Calculated properties

## Li2Ga7 [Cm], (10-1) surface
r2SCAN meta-GGA results
remark: may be polar
surface energy γ: 0.82 J m⁻²

## MnSb4O12 [P1, No. 1]
r²SCAN+U, at 300 K with vibrations results
V(300 K) from r2SCAN+U including phonons: 11.92 A^3/atom

## Mg2InSbO6(10-17) [R3, No. 146]
r2SCAN meta-GGA results
remark: may be polar
surface energy γ: 1.62 J m⁻²

## Sr2H2Te [I4/mmm, No. 139]
HSE06 hybrid DFT results
calculated bandgap energy: 2.41 eV

## Mn3GeC [I4/mcm]
r2SCAN meta-GGA results
bulk modulus B_0: 140 GPa

## Tb3ReB7 (terbium rhenium boride) [Cmcm, No. 63]
r2SCAN meta-GGA results
minimum over directions of the r2SCAN phonon-limited resistivity ρ at 300 K: 107.78 μΩ cm
r2SCAN electrical resistivity anisotropy ratio (max/min): 1.81
phonon-limited resistivity at 77 K from the Ziman formula (r2SCAN): 15.48 μΩ cm
phonon-limited (1/ρ)(dρ/dT) at T = 300 K from r2SCAN: 0.434 % per K
Drude momentum relaxation time at T = 300 K calculated with r²SCAN: 10.6 fs
Drude plasma frequency calculated with r2SCAN: 1.79 eV

## InSb2Te4 [R-3m], wavelength: 350, thickness: 10
r²SCAN+rVV10, from the optical spectrum results
free-carrier plasma energy: 2.90 eV

## BaNi2Si2 [Cmcm]
r2SCAN meta-GGA results
magnetic moment: 0.00 Bohr magnetons per atom

## scheelite-type NaLaW2O8 [I-4, No. 82]
HSE06 hybrid DFT results
volume: 14.0 A^3/atom

## MgPd6Ga [Cmmm], (001) surface
r2SCAN meta-GGA results
surface energy γ: 1.50 J m⁻²

## ScBC [P63/mmc, No. 194], compare: mixture
DFT (PBEsol) results
PBEsol equilibrium volume: 8.73 A^3/atom
PBEsol formation enthalpy ΔH_f at 0 K: -0.716 eV per atom

## OsSbTe(100) [P21/c, No. 14]
r²SCAN+rVV10 results
surface energy γ: 1.35 J m⁻²

## Hf6C (hafnium carbide) [P-3m1, No. 164], (01-13)-oriented surface
r2SCAN meta-GGA results
surface energy γ: 2.01 J m⁻²

## GeV2O6 [P-1, No. 2]
Boltzmann equation in the hybrid HSE06 results
relative weight of the Wigner coherence term in κ_lat at 300 K (BTE with the HSE06 hybrid functional): 3.70 %
average frequency-normalised phonon broadening at 300 K at the HSE06 level: 2.0 %

## intermetallic Zr2NiAl3 [R-3m, No. 166]
r2SCAN meta-GGA results
density: 5.38 g/cm³
decomposition energy ΔE_d (compound minus competing phases): 6 meV per atom
atomisation energy per atom: 5.10 eV per atom
D(E_F): 0.27 per eV per atom

## Tl3Mn2F7 (thallium manganese fluoride) [I4/mmm, No. 139]
r2SCAN meta-GGA results
volume: 16.5 A^3/atom

## PbMn4O8 [C2/m]
r²SCAN+U results
remark: the magnetic order is undecided
largest site-resolved magnetic moment: 3.36 μ_B
volume magnetization μ_0M: 0.89 T
energy advantage of parallel spin alignment over the best alternative arrangement: 0.0 meV per magnetic atom

## Li4Ta3NbO12 (lithium tantalum niobium oxide) [R3, No. 146]
r²SCANh, of the electrons alone, at long wavelengths results
Δn: 0.015
refr. index: 2.113

## intermetallic TaMo2 [Fd-3m, No. 227]
r²SCAN+rVV10 results
ΔE_f: 0.05 eV per atom

## BaCuGa [P213]
isotropic Eliashberg theory in r²SCAN results
r2SCAN superconducting transition temperature from isotropic Eliashberg theory including any spin-orbit correction: 0.0 K

## intermetallic Pt2In [I41/amd, No. 141]
r2SCAN meta-GGA results
density: 16.75 g/cm³
decomposition energy ΔE_d (compound minus competing phases): 57 meV per atom
atomisation energy per atom: 5.05 eV per atom
D(E_F): 0.46 per eV per atom

## intermetallic Ti5Re4Al [P4/m, No. 83]
r2SCAN meta-GGA results
density: 11.05 g/cm³
decomposition energy ΔE_d (compound minus competing phases): 16 meV per atom
atomisation energy per atom: 6.21 eV per atom
D(E_F): 0.64 per eV per atom

## CoFeO(PO4) [Pnma]
r²SCAN+U results
largest site-resolved magnetic moment: 3.90 μ_B
volume magnetization μ_0M: 0.00 T
energy advantage of parallel spin alignment over the best alternative arrangement: -73 meV per magnetic atom

## Al5As3Se2S [Pmm2, No. 25], carriers: both
PBEsol, with HSE06's band energies results
hole mobility along the highest-mobility axis (full matrix elements): 180 cm² V⁻¹ s⁻¹
weighted hole mobility μ(m*_DOS/m_e)^(3/2): 97 cm² V⁻¹ s⁻¹
τ_m (holes): 20 fs
abs(S) at n_h = 10¹⁸ cm⁻³ (same model): 440 uV/K
ρ_acoustic/ρ_total for holes, to the nearest 5%: 15 %
hole DOS effective mass from the HSE06 band structure: 1.13 mₑ